formula & case & theory & remark & transition-state energy (relative to the separated reactants) [eV] & activation barrier (from the adsorbed state) [eV] & shift of the transition-state energy by the inhibitor (inhibited less uninhibited surface, each at its best site) [eV] & reaction energy (from the separated reactants to the adsorbed products) [eV] & reaction energy (from the separated reactants to the separated products) [eV] \\
\hline
amorphous SiO2 with 4.1 OH per nm² & reaction Ru(acac)2(CO)2 → Ru(acac)2(CO)* + CO (Ru(acac)2(CO)2 = bis(acetylacetonato)dicarbonylruthenium) at a full inhibitor layer of bis(dimethylamino)dimethylsilane (bound by SiMe2(NMe2)2 + H* → SiC4H12N* + C2H7N; 2.1 per nm²), 1.45 nm² cell & optB88-vdW//r²SCAN+rVV10 & not checked against measurements; one patch of a glass that a learned potential made; the slab has a lower form & 1.23 & 2.33 & 0.77 & 0.99 & 1.01 \\